compound; space group; system; theory; result
Ta3Mo4Cr; No. 123; substitutional Co on the Cr site (Co_Cr), 1 in 4; SevenNet-l3i5 (machine-learned potential); substitution energy -0.03 eV
Nb3W; No. 166; neutral W antisite on the Nb site (W_Nb), 32-atom cell; OFR2; density of states within about 0.4 eV of the Fermi level 1.113 states/eV per atom
Y5ScRh3Pd3; No. 44; -; r2SCAN; bulk modulus 109 GPa
MAX-phase Nb2GaC; -; substitutional Si on the Ga site (Si_Ga), 1 in 8; r²SCAN+SOC; substitution energy 0.12 eV